α-cristobalite SiO₂(101) slab with 4.9 single Si–OH groups per square nanometer of surface, reaction Sn-O-H* + InMe3 → Sn-O-InMe2* + CH4 (next cycle's ligand exchange; following O-H* + SnCl4 → O-SnCl3* + HCl and then O-SnCl3* + H2O → O-SnCl2(OH)* + HCl and then O-SnCl2(OH)* + H2O → O-SnCl(OH)2* + HCl and then O-SnCl(OH)2* + H2O → O-Sn(OH)3* + HCl; the grafted Sn is bonded to one O and one OH of the surface), slab area 1.63 nm² per cell by transition-state theory on HSE06-D3(BJ)//r²SCAN+rVV10 with a ωB97M-V cluster correction (remark: r2SCAN+rVV10 missed its lab check on barriers; other bonds change too; the starting surface has a lower form) => log10 of the rate constant of crossing the barrier in s⁻¹ (from the adsorbed state, 400 °C) 5.9